Task: estimate the HSE06 result for an interstitial Re atom (Re$_{i}$) in Si (minimum-energy configuration at every charge state).
Answer: formation enthalpy change ΔH$_{f}$ of the defect (q = -1, E$_{F}$ = E$_{VBM}$) at -1.5% hydrostatic volumetric strain -16 meV, formation enthalpy change ΔH$_{f}$ of the defect (q = -1, E$_{F}$ = E$_{VBM}$) at +1.5% hydrostatic volumetric strain 17 meV, strain-induced shift in formation energy for charge state q = -1 with E$_{F}$ at the valence band maximum, uniaxial stress along [110], ε = -1% -84 meV and strain-induced shift in formation energy for charge state q = -1 with E$_{F}$ at the valence band maximum, uniaxial stress along [110], ε = +1% -37 meV

Q: What does HSE06 give for interstitial Co in α-Al2O3 (R-3c) (in its lowest form at each charge) (remark: not checked against measurements)?
A: The formation enthalpy change ΔH$_{f}$ of the defect (q = +3, E$_{F}$ = E$_{VBM}$) at -1.5% hydrostatic volumetric strain is 309 meV, the formation enthalpy change ΔH$_{f}$ of the defect (q = +3, E$_{F}$ = E$_{VBM}$) at +1.5% hydrostatic volumetric strain is -300 meV, the formation enthalpy change of the defect in charge state +3 with -2% equibiaxial strain in the (001) plane, Fermi energy at the valence-band edge is 484 meV, the formation enthalpy change of the defect in charge state +3 with +2% equibiaxial strain in the (001) plane, Fermi energy at the valence-band edge is 205 meV, the strain-induced shift in formation energy for charge state q = +3 with E$_{F}$ at the valence band maximum, uniaxial stress along [100], ε = -1% is 85 meV and the strain-induced shift in formation energy for charge state q = +3 with E$_{F}$ at the valence band maximum, uniaxial stress along [100], ε = +1% is 36 meV.

Task: estimate the HSE06 result for a C-for-O substitution paired with a Ti-for-Hf substitution (C$_{O}$–Ti$_{Hf}$) in ferroelectric orthorhombic HfO$_{2}$ (minimum-energy configuration at every charge state) (remark: not checked against measurements).
Answer: formation enthalpy change ΔH$_{f}$ of the defect (q = -2, E$_{F}$ = E$_{VBM}$) at -1.5% hydrostatic volumetric strain 88 meV, formation enthalpy change ΔH$_{f}$ of the defect (q = -2, E$_{F}$ = E$_{VBM}$) at +1.5% hydrostatic volumetric strain -97 meV, formation enthalpy change of the defect in charge state -2 with -2% equibiaxial strain in the (001) plane, Fermi energy at the valence-band edge 14 meV, formation enthalpy change of the defect in charge state -2 with +2% equibiaxial strain in the (001) plane, Fermi energy at the valence-band edge -164 meV, strain-induced shift in formation energy for charge state q = -2 with E$_{F}$ at the valence band maximum, uniaxial stress along [100], ε = -1% -16 meV and strain-induced shift in formation energy for charge state q = -2 with E$_{F}$ at the valence band maximum, uniaxial stress along [100], ε = +1% 2 meV

Task: estimate the HSE06 result for a Cu-for-Hf substitution (Cu$_{Hf}$) in ordered Hf$_{0.5}$Zr$_{0.5}$O$_{2}$ (Pc, #7) (alloy with ordered site occupancies, energetically preferred defect structure taken separately for each charge) (remark: not checked against measurements).
Answer: formation enthalpy change ΔH$_{f}$ of the defect (q = -3, E$_{F}$ = E$_{VBM}$) at -1.5% hydrostatic volumetric strain 168 meV, formation enthalpy change ΔH$_{f}$ of the defect (q = -3, E$_{F}$ = E$_{VBM}$) at +1.5% hydrostatic volumetric strain -168 meV, formation enthalpy change of the defect in charge state -3 with -2% equibiaxial strain in the (001) plane, Fermi energy at the valence-band edge 107 meV, formation enthalpy change of the defect in charge state -3 with +2% equibiaxial strain in the (001) plane, Fermi energy at the valence-band edge -204 meV, strain-induced shift in formation energy for charge state q = -3 with E$_{F}$ at the valence band maximum, uniaxial stress along [100], ε = -1% -29 meV and strain-induced shift in formation energy for charge state q = -3 with E$_{F}$ at the valence band maximum, uniaxial stress along [100], ε = +1% 15 meV

Task: estimate the HSE06 result for a C-for-Si substitution paired with a P-for-Si substitution (C$_{Si}$–P$_{Si}$) in β-Si$_{3}$N$_{4}$ (minimum-energy configuration at every charge state) (remark: not checked against measurements).
Answer: formation enthalpy change ΔH$_{f}$ of the defect (q = -1, E$_{F}$ = E$_{VBM}$) at -1.5% hydrostatic volumetric strain -139 meV, formation enthalpy change ΔH$_{f}$ of the defect (q = -1, E$_{F}$ = E$_{VBM}$) at +1.5% hydrostatic volumetric strain 126 meV, formation enthalpy change of the defect in charge state -1 with -2% equibiaxial strain in the (001) plane, Fermi energy at the valence-band edge -488 meV, formation enthalpy change of the defect in charge state -1 with +2% equibiaxial strain in the (001) plane, Fermi energy at the valence-band edge 385 meV, formation enthalpy change of the defect in charge state -1 with uniaxial loading along [100] to -1% strain, preferred orientation, Fermi energy at the valence-band edge -91 meV and formation enthalpy change of the defect in charge state -1 with uniaxial loading along [100] to +1% strain, preferred orientation, Fermi energy at the valence-band edge 44 meV

Q: What does HSE06 give for a C-for-O substitution paired with an O-site vacancy (C$_{O}$–V$_{O}$) in β-Ga$_{2}$O$_{3}$ (minimum-energy configuration at every charge state) (remark: not checked against measurements)?
A: The formation enthalpy change ΔH$_{f}$ of the defect (q = +2, E$_{F}$ = E$_{VBM}$) at -1.5% hydrostatic volumetric strain is 123 meV, the formation enthalpy change ΔH$_{f}$ of the defect (q = +2, E$_{F}$ = E$_{VBM}$) at +1.5% hydrostatic volumetric strain is -133 meV, the formation enthalpy change of the defect in charge state +2 with -2% equibiaxial strain in the (001) plane, Fermi energy at the valence-band edge is 420 meV, the formation enthalpy change of the defect in charge state +2 with +2% equibiaxial strain in the (001) plane, Fermi energy at the valence-band edge is -297 meV, the strain-induced shift in formation energy for charge state q = +2 with E$_{F}$ at the valence band maximum, uniaxial stress along [100], ε = -1% is 73 meV and the strain-induced shift in formation energy for charge state q = +2 with E$_{F}$ at the valence band maximum, uniaxial stress along [100], ε = +1% is -71 meV.

Task: estimate the HSE06 result for a F-for-O substitution (F$_{O}$) in monoclinic ZrO$_{2}$ (P2$_{1}$/c, #14) (minimum-energy configuration at every charge state) (remark: not checked against measurements).
Answer: formation enthalpy change ΔH$_{f}$ of the defect (q = +1, E$_{F}$ = E$_{VBM}$) at -1.5% hydrostatic volumetric strain 1 meV, formation enthalpy change ΔH$_{f}$ of the defect (q = +1, E$_{F}$ = E$_{VBM}$) at +1.5% hydrostatic volumetric strain -18 meV, formation enthalpy change of the defect in charge state +1 with -2% equibiaxial strain in the (001) plane, Fermi energy at the valence-band edge -92 meV, formation enthalpy change of the defect in charge state +1 with +2% equibiaxial strain in the (001) plane, Fermi energy at the valence-band edge 11 meV, strain-induced shift in formation energy for charge state q = +1 with E$_{F}$ at the valence band maximum, uniaxial stress along [100], ε = -1% -26 meV and strain-induced shift in formation energy for charge state q = +1 with E$_{F}$ at the valence band maximum, uniaxial stress along [100], ε = +1% 22 meV

Q: What does HSE06 give for a N-for-O substitution (N$_{O}$) in A-type La$_{2}$O$_{3}$ (minimum-energy configuration at every charge state) (remark: the supercell may bias an open shell's anisotropy; not checked against measurements)?
A: The ΔE$_{f}$ (q = 0) at a hydrostatic volume change ΔV/V$_{0}$ = -1.5% is 37 meV, the ΔE$_{f}$ (q = 0) at a hydrostatic volume change ΔV/V$_{0}$ = +1.5% is -35 meV, the formation enthalpy change of the defect in charge state 0 with -2% equibiaxial strain in the (001) plane is 60 meV, the formation enthalpy change of the defect in charge state 0 with +2% equibiaxial strain in the (001) plane is -64 meV, the formation energy change ΔE$_{form}$ of the defect in charge state 0 (uniaxial stress ∥ [100], -1% strain) is 8 meV and the formation energy change ΔE$_{form}$ of the defect in charge state 0 (uniaxial stress ∥ [100], +1% strain) is -3 meV.

Task: estimate the PBEsol result for Mn on Mo's site in alpha-MoSi2 (I4/mmm) (remark: not checked against measurements).
Answer: change in defect formation energy at -1.5% volumetric strain under hydrostatic deformation -107 meV, change in defect formation energy at +1.5% volumetric strain under hydrostatic deformation 100 meV, strain-induced change in formation energy, (001) biaxial strain of -2% -201 meV, strain-induced change in formation energy, (001) biaxial strain of +2% 134 meV, ΔE^f (σ ∥ [100], ε = -1%) -37 meV and ΔE^f (σ ∥ [100], ε = +1%) 24 meV

Q: What does HSE06 give for an interstitial N atom (N$_{i}$) in α-quartz SiO$_{2}$ (P3$_{2}$21, #154) (minimum-energy configuration at every charge state) (remark: a doubtful electronic state; not checked against measurements)?
A: The formation enthalpy change ΔH$_{f}$ of the defect (q = +1, E$_{F}$ = E$_{VBM}$) at -1.5% hydrostatic volumetric strain is 26 meV, the formation enthalpy change ΔH$_{f}$ of the defect (q = +1, E$_{F}$ = E$_{VBM}$) at +1.5% hydrostatic volumetric strain is -19 meV, the formation enthalpy change of the defect in charge state +1 with -2% equibiaxial strain in the (001) plane, Fermi energy at the valence-band edge is 58 meV, the formation enthalpy change of the defect in charge state +1 with +2% equibiaxial strain in the (001) plane, Fermi energy at the valence-band edge is -23 meV, the formation enthalpy change of the defect in charge state +1 with uniaxial loading along [100] to -1% strain, preferred orientation, Fermi energy at the valence-band edge is 3 meV and the formation enthalpy change of the defect in charge state +1 with uniaxial loading along [100] to +1% strain, preferred orientation, Fermi energy at the valence-band edge is -8 meV.

Task: estimate the HSE06 result for an interstitial B atom (B$_{i}$) in 4H-SiC (minimum-energy configuration at every charge state) (remark: not checked against measurements).
Answer: formation enthalpy change ΔH$_{f}$ of the defect (q = +2, E$_{F}$ = E$_{VBM}$) at -1.5% hydrostatic volumetric strain 58 meV, formation enthalpy change ΔH$_{f}$ of the defect (q = +2, E$_{F}$ = E$_{VBM}$) at +1.5% hydrostatic volumetric strain -57 meV, formation enthalpy change of the defect in charge state +2 with -2% equibiaxial strain in the (001) plane, Fermi energy at the valence-band edge 123 meV, formation enthalpy change of the defect in charge state +2 with +2% equibiaxial strain in the (001) plane, Fermi energy at the valence-band edge 194 meV, strain-induced shift in formation energy for charge state q = +2 with E$_{F}$ at the valence band maximum, uniaxial stress along [100], ε = -1% 129 meV and strain-induced shift in formation energy for charge state q = +2 with E$_{F}$ at the valence band maximum, uniaxial stress along [100], ε = +1% 76 meV

Task: estimate the HSE06 result for N on O's site next to a vacancy of O in rutile GeO2 (P42/mnm) (in its lowest form at each charge) (remark: the supercell may bias an open shell's anisotropy; not checked against measurements).
Answer: formation enthalpy change ΔH$_{f}$ of the defect (q = +2, E$_{F}$ = E$_{VBM}$) at -1.5% hydrostatic volumetric strain 105 meV, formation enthalpy change ΔH$_{f}$ of the defect (q = +2, E$_{F}$ = E$_{VBM}$) at +1.5% hydrostatic volumetric strain -116 meV, formation enthalpy change of the defect in charge state +2 with -2% equibiaxial strain in the (001) plane, Fermi energy at the valence-band edge 72 meV, formation enthalpy change of the defect in charge state +2 with +2% equibiaxial strain in the (001) plane, Fermi energy at the valence-band edge -178 meV, formation enthalpy change of the defect in charge state +2 with uniaxial loading along [100] to -1% strain, preferred orientation, Fermi energy at the valence-band edge 0 meV and formation enthalpy change of the defect in charge state +2 with uniaxial loading along [100] to +1% strain, preferred orientation, Fermi energy at the valence-band edge -33 meV

Q: What does PBEsol give for Ti on Ni's site in NiSi2 (Fm-3m) (remark: not checked against measurements)?
A: The change in defect formation energy at -1.5% volumetric strain under hydrostatic deformation is 162 meV, the change in defect formation energy at +1.5% volumetric strain under hydrostatic deformation is -158 meV, the strain-induced change in formation energy, (001) biaxial strain of -2% is 193 meV, the strain-induced change in formation energy, (001) biaxial strain of +2% is -67 meV, the ΔE^f (σ ∥ [100], ε = -1%) is 26 meV and the ΔE^f (σ ∥ [100], ε = +1%) is -10 meV.

Task: estimate the HSE06 result for Al on N's site in wurtzite AlN (P63mc) (in its lowest form at each charge) (remark: not checked against measurements).
Answer: formation enthalpy change ΔH$_{f}$ of the defect (q = +1, E$_{F}$ = E$_{VBM}$) at -1.5% hydrostatic volumetric strain 360 meV, formation enthalpy change ΔH$_{f}$ of the defect (q = +1, E$_{F}$ = E$_{VBM}$) at +1.5% hydrostatic volumetric strain -355 meV, formation enthalpy change of the defect in charge state +1 with -2% equibiaxial strain in the (001) plane, Fermi energy at the valence-band edge 514 meV, formation enthalpy change of the defect in charge state +1 with +2% equibiaxial strain in the (001) plane, Fermi energy at the valence-band edge -553 meV, formation enthalpy change of the defect in charge state +1 with uniaxial loading along [100] to -1% strain, preferred orientation, Fermi energy at the valence-band edge 87 meV and formation enthalpy change of the defect in charge state +1 with uniaxial loading along [100] to +1% strain, preferred orientation, Fermi energy at the valence-band edge -97 meV

Q: What does PBEsol give for Sc on Cu's site in Cu (Fm-3m) (remark: this method missed its lab check)?
A: The change in defect formation energy at -1.5% volumetric strain under hydrostatic deformation is 140 meV, the change in defect formation energy at +1.5% volumetric strain under hydrostatic deformation is -136 meV, the strain-induced change in formation energy, (111) biaxial strain of -2% is 232 meV, the strain-induced change in formation energy, (111) biaxial strain of +2% is -236 meV, the ΔE^f (σ ∥ [100], ε = -1%) is 14 meV and the ΔE^f (σ ∥ [100], ε = +1%) is -18 meV.

Task: estimate the HSE06 result for an O-site vacancy (V$_{O}$) in Ga1 In1 O4 Zn1 (P2/m, #10) (no cation disorder, lowest-energy defect geometry at each charge) (remark: not checked against measurements).
Answer: ΔE$_{f}$ (q = 0) at a hydrostatic volume change ΔV/V$_{0}$ = -1.5% -77 meV, ΔE$_{f}$ (q = 0) at a hydrostatic volume change ΔV/V$_{0}$ = +1.5% 64 meV, formation enthalpy change of the defect in charge state 0 with -2% equibiaxial strain in the (001) plane -298 meV, formation enthalpy change of the defect in charge state 0 with +2% equibiaxial strain in the (001) plane 211 meV, formation energy change ΔE$_{form}$ of the defect in charge state 0 (uniaxial stress ∥ [100], -1% strain) -45 meV and formation energy change ΔE$_{form}$ of the defect in charge state 0 (uniaxial stress ∥ [100], +1% strain) 42 meV

Task: estimate the HSE06 result for an O-site vacancy (V$_{O}$) in bixbyite In$_{2}$O$_{3}$ (minimum-energy configuration at every charge state) (remark: the supercell may bias an open shell's anisotropy; not checked against measurements).
Answer: formation enthalpy change ΔH$_{f}$ of the defect (q = +1, E$_{F}$ = E$_{VBM}$) at -1.5% hydrostatic volumetric strain 46 meV, formation enthalpy change ΔH$_{f}$ of the defect (q = +1, E$_{F}$ = E$_{VBM}$) at +1.5% hydrostatic volumetric strain -65 meV, formation energy shift for q = +1 at E$_{F}$ = E$_{V}$ under -2% in-plane biaxial strain on (001), energetically preferred orientation 62 meV, formation enthalpy change of the defect in charge state +1 with uniaxial loading along [110] to -1% strain, preferred orientation, Fermi energy at the valence-band edge -5 meV and formation enthalpy change of the defect in charge state +1 with uniaxial loading along [110] to +1% strain, preferred orientation, Fermi energy at the valence-band edge -33 meV

Q: What does PBEsol give for a Si-for-Al substitution (Si$_{Al}$) in C16 CuAl$_{2}$ (remark: not checked against measurements)?
A: The change in defect formation energy at -1.5% volumetric strain under hydrostatic deformation is -22 meV, the change in defect formation energy at +1.5% volumetric strain under hydrostatic deformation is 21 meV, the strain-induced change in formation energy, (001) biaxial strain of -2% is -77 meV, the strain-induced change in formation energy, (001) biaxial strain of +2% is 96 meV, the ΔE^f (σ ∥ [100], ε = -1%) is -14 meV and the ΔE^f (σ ∥ [100], ε = +1%) is 17 meV.

Q: What does HSE06 give for a Si-for-Y substitution paired with an O-site vacancy (Si$_{Y}$–V$_{O}$) in cubic Y$_{2}$O$_{3}$ (Ia$\bar{3}$, #206) (minimum-energy configuration at every charge state) (remark: not checked against measurements)?
A: The formation enthalpy change ΔH$_{f}$ of the defect (q = +1, E$_{F}$ = E$_{VBM}$) at -1.5% hydrostatic volumetric strain is -132 meV, the formation enthalpy change ΔH$_{f}$ of the defect (q = +1, E$_{F}$ = E$_{VBM}$) at +1.5% hydrostatic volumetric strain is 112 meV, the formation energy shift for q = +1 at E$_{F}$ = E$_{V}$ under -2% in-plane biaxial strain on (001), energetically preferred orientation is -245 meV, the formation energy shift for q = +1 at E$_{F}$ = E$_{V}$ under +2% in-plane biaxial strain on (001), energetically preferred orientation is 80 meV, the formation enthalpy change of the defect in charge state +1 with uniaxial loading along [110] to -1% strain, preferred orientation, Fermi energy at the valence-band edge is -62 meV and the formation enthalpy change of the defect in charge state +1 with uniaxial loading along [110] to +1% strain, preferred orientation, Fermi energy at the valence-band edge is 6 meV.

Task: estimate the HSE06 result for a Sb-for-N substitution (Sb$_{N}$) in Ga1 N1 (minimum-energy configuration at every charge state) (remark: not checked against measurements).
Answer: ΔE$_{f}$ (q = 0) at a hydrostatic volume change ΔV/V$_{0}$ = -1.5% 457 meV, ΔE$_{f}$ (q = 0) at a hydrostatic volume change ΔV/V$_{0}$ = +1.5% -445 meV, formation enthalpy change of the defect in charge state 0 with -2% equibiaxial strain in the (001) plane 906 meV, formation enthalpy change of the defect in charge state 0 with +2% equibiaxial strain in the (001) plane -877 meV, ΔE$_{form}$ (-1% strain, uniaxial stress ∥ [100], q = 0, most stable orientation) 150 meV and ΔE$_{form}$ (+1% strain, uniaxial stress ∥ [100], q = 0, most stable orientation) -153 meV

Task: estimate the HSE06 result for a vanadium-for-Ti substitution in anatase (TiO$_{2}$) (minimum-energy configuration at every charge state) (remark: the supercell may bias an open shell's anisotropy; not checked against measurements).
Answer: formation enthalpy change ΔH$_{f}$ of the defect (q = -1, E$_{F}$ = E$_{VBM}$) at -1.5% hydrostatic volumetric strain 25 meV, formation enthalpy change of the defect in charge state -1 with -2% equibiaxial strain in the (001) plane, Fermi energy at the valence-band edge 204 meV and formation enthalpy change of the defect in charge state -1 with uniaxial loading along [100] to -1% strain, preferred orientation, Fermi energy at the valence-band edge 23 meV

Q: What does HSE06 give for a N-for-P substitution paired with an interstitial H atom (N$_{P}$–H$_{i}$) in Ga1 P1 (minimum-energy configuration at every charge state) (remark: not checked against measurements)?
A: The ΔE$_{f}$ (q = 0) at a hydrostatic volume change ΔV/V$_{0}$ = -1.5% is -56 meV, the ΔE$_{f}$ (q = 0) at a hydrostatic volume change ΔV/V$_{0}$ = +1.5% is 52 meV, the ΔE$_{f}$ at -2% biaxial strain in the (001) plane, lowest-energy defect orientation, q = 0 is -106 meV, the ΔE$_{f}$ at +2% biaxial strain in the (001) plane, lowest-energy defect orientation, q = 0 is 64 meV, the ΔE$_{form}$ (-1% strain, uniaxial stress ∥ [110], q = 0, most stable orientation) is -70 meV and the ΔE$_{form}$ (+1% strain, uniaxial stress ∥ [110], q = 0, most stable orientation) is -32 meV.

Q: What does HSE06 give for a N-for-O substitution paired with an O-site vacancy (N$_{O}$–V$_{O}$) in O1 Zn1 (minimum-energy configuration at every charge state) (remark: not checked against measurements)?
A: The formation enthalpy change ΔH$_{f}$ of the defect (q = -1, E$_{F}$ = E$_{VBM}$) at -1.5% hydrostatic volumetric strain is -98 meV, the formation enthalpy change ΔH$_{f}$ of the defect (q = -1, E$_{F}$ = E$_{VBM}$) at +1.5% hydrostatic volumetric strain is 73 meV, the formation enthalpy change of the defect in charge state -1 with -2% equibiaxial strain in the (001) plane, Fermi energy at the valence-band edge is -205 meV, the formation enthalpy change of the defect in charge state -1 with +2% equibiaxial strain in the (001) plane, Fermi energy at the valence-band edge is 130 meV, the formation enthalpy change of the defect in charge state -1 with uniaxial loading along [100] to -1% strain, preferred orientation, Fermi energy at the valence-band edge is -48 meV and the formation enthalpy change of the defect in charge state -1 with uniaxial loading along [100] to +1% strain, preferred orientation, Fermi energy at the valence-band edge is 5 meV.

Task: estimate the HSE06 result for a B-site vacancy paired with a N-site vacancy (V$_{B}$–V$_{N}$) in B1 N1 (F$\bar{4}$3m, #216) (minimum-energy configuration at every charge state) (remark: not checked against measurements).
Answer: formation enthalpy change ΔH$_{f}$ of the defect (q = -2, E$_{F}$ = E$_{VBM}$) at -1.5% hydrostatic volumetric strain -20 meV, formation enthalpy change ΔH$_{f}$ of the defect (q = -2, E$_{F}$ = E$_{VBM}$) at +1.5% hydrostatic volumetric strain -1 meV, formation energy shift for q = -2 at E$_{F}$ = E$_{V}$ under -2% in-plane biaxial strain on (001), energetically preferred orientation -338 meV, formation energy shift for q = -2 at E$_{F}$ = E$_{V}$ under +2% in-plane biaxial strain on (001), energetically preferred orientation -442 meV, formation enthalpy change of the defect in charge state -2 with uniaxial loading along [110] to -1% strain, preferred orientation, Fermi energy at the valence-band edge -133 meV and formation enthalpy change of the defect in charge state -2 with uniaxial loading along [110] to +1% strain, preferred orientation, Fermi energy at the valence-band edge -103 meV

Q: What does PBEsol give for a vanadium-for-Ni substitution in B2 NiAl (remark: not checked against measurements)?
A: The change in defect formation energy at -1.5% volumetric strain under hydrostatic deformation is 98 meV, the change in defect formation energy at +1.5% volumetric strain under hydrostatic deformation is -95 meV, the strain-induced change in formation energy, (001) biaxial strain of -2% is 52 meV, the strain-induced change in formation energy, (001) biaxial strain of +2% is -131 meV, the ΔE^f (σ ∥ [100], ε = -1%) is 9 meV and the ΔE^f (σ ∥ [100], ε = +1%) is -17 meV.

Task: estimate the HSE06 result for a Mn-for-Sn substitution (Mn$_{Sn}$) in rutile SnO$_{2}$ (minimum-energy configuration at every charge state) (remark: the supercell may bias an open shell's anisotropy; not checked against measurements).
Answer: ΔE$_{f}$ (q = 0) at a hydrostatic volume change ΔV/V$_{0}$ = -1.5% -175 meV, ΔE$_{f}$ (q = 0) at a hydrostatic volume change ΔV/V$_{0}$ = +1.5% 164 meV, formation enthalpy change of the defect in charge state 0 with -2% equibiaxial strain in the (001) plane -253 meV, formation enthalpy change of the defect in charge state 0 with +2% equibiaxial strain in the (001) plane 203 meV, formation energy change ΔE$_{form}$ of the defect in charge state 0 (uniaxial stress ∥ [100], -1% strain) -24 meV and formation energy change ΔE$_{form}$ of the defect in charge state 0 (uniaxial stress ∥ [100], +1% strain) 24 meV

Q: What does HSE06 give for substitutional Ga (Ga$_{C}$) in cubic diamond (C) (minimum-energy configuration at every charge state)?
A: The ΔE$_{f}$ (q = 0) at a hydrostatic volume change ΔV/V$_{0}$ = -1.5% is 477 meV, the ΔE$_{f}$ (q = 0) at a hydrostatic volume change ΔV/V$_{0}$ = +1.5% is -466 meV, the ΔE$_{f}$ at -2% biaxial strain in the (001) plane, lowest-energy defect orientation, q = 0 is 1039 meV, the ΔE$_{f}$ at +2% biaxial strain in the (001) plane, lowest-energy defect orientation, q = 0 is -1158 meV, the ΔE$_{form}$ (-1% strain, uniaxial stress ∥ [110], q = 0, most stable orientation) is 224 meV and the ΔE$_{form}$ (+1% strain, uniaxial stress ∥ [110], q = 0, most stable orientation) is -304 meV.

Task: estimate the PBEsol result for an Y-for-Ru substitution (Y$_{Ru}$) in B2 RuAl (Pm$\bar{3}$m, #221) (remark: not checked against measurements).
Answer: change in defect formation energy at -1.5% volumetric strain under hydrostatic deformation 282 meV, change in defect formation energy at +1.5% volumetric strain under hydrostatic deformation -278 meV, strain-induced change in formation energy, (001) biaxial strain of -2% 385 meV, strain-induced change in formation energy, (001) biaxial strain of +2% -396 meV, ΔE^f (σ ∥ [100], ε = -1%) 65 meV and ΔE^f (σ ∥ [100], ε = +1%) -67 meV

Q: What does HSE06 give for an interstitial H atom paired with an interstitial H atom (H$_{i}$–H$_{i}$) in Hf1 O4 Si1 (I4$_{1}$/amd, #141) (minimum-energy configuration at every charge state) (remark: not checked against measurements)?
A: The formation enthalpy change ΔH$_{f}$ of the defect (q = -2, E$_{F}$ = E$_{VBM}$) at -1.5% hydrostatic volumetric strain is 95 meV, the formation enthalpy change ΔH$_{f}$ of the defect (q = -2, E$_{F}$ = E$_{VBM}$) at +1.5% hydrostatic volumetric strain is -110 meV, the formation enthalpy change of the defect in charge state -2 with -2% equibiaxial strain in the (001) plane, Fermi energy at the valence-band edge is -94 meV, the formation enthalpy change of the defect in charge state -2 with +2% equibiaxial strain in the (001) plane, Fermi energy at the valence-band edge is 39 meV, the formation enthalpy change of the defect in charge state -2 with uniaxial loading along [100] to -1% strain, preferred orientation, Fermi energy at the valence-band edge is -23 meV and the formation enthalpy change of the defect in charge state -2 with uniaxial loading along [100] to +1% strain, preferred orientation, Fermi energy at the valence-band edge is 12 meV.

Q: What does PBEsol give for an Y-for-Co substitution (Y$_{Co}$) in FeSi-type CoSi (remark: not checked against measurements)?
A: The change in defect formation energy at -1.5% volumetric strain under hydrostatic deformation is 450 meV, the change in defect formation energy at +1.5% volumetric strain under hydrostatic deformation is -438 meV, the strain-induced change in formation energy, (001) biaxial strain of -2% is 730 meV, the strain-induced change in formation energy, (001) biaxial strain of +2% is -722 meV, the ΔE^f (σ ∥ [100], ε = -1%) is 129 meV and the ΔE^f (σ ∥ [100], ε = +1%) is -129 meV.

Q: What does HSE06 give for a F-for-O substitution paired with a Mg-site vacancy (F$_{O}$–V$_{Mg}$) in Mg1 O1 (minimum-energy configuration at every charge state) (remark: the supercell may bias an open shell's anisotropy; not checked against measurements)?
A: The formation enthalpy change ΔH$_{f}$ of the defect (q = +1, E$_{F}$ = E$_{VBM}$) at -1.5% hydrostatic volumetric strain is 37 meV, the formation enthalpy change ΔH$_{f}$ of the defect (q = +1, E$_{F}$ = E$_{VBM}$) at +1.5% hydrostatic volumetric strain is -45 meV, the formation energy shift for q = +1 at E$_{F}$ = E$_{V}$ under -2% in-plane biaxial strain on (001), energetically preferred orientation is 70 meV, the formation energy shift for q = +1 at E$_{F}$ = E$_{V}$ under +2% in-plane biaxial strain on (001), energetically preferred orientation is -112 meV, the formation enthalpy change of the defect in charge state +1 with uniaxial loading along [110] to -1% strain, preferred orientation, Fermi energy at the valence-band edge is 35 meV and the formation enthalpy change of the defect in charge state +1 with uniaxial loading along [110] to +1% strain, preferred orientation, Fermi energy at the valence-band edge is 6 meV.

Q: What does RPBE give for substitutional Ta (Ta$_{Co}$) in fcc Co (remark: this method missed its lab check)?
A: The change in defect formation energy at -1.5% volumetric strain under hydrostatic deformation is 109 meV, the change in defect formation energy at +1.5% volumetric strain under hydrostatic deformation is -103 meV, the strain-induced change in formation energy, (111) biaxial strain of -2% is 223 meV, the strain-induced change in formation energy, (111) biaxial strain of +2% is -187 meV, the ΔE^f (σ ∥ [100], ε = -1%) is 19 meV and the ΔE^f (σ ∥ [100], ε = +1%) is -19 meV.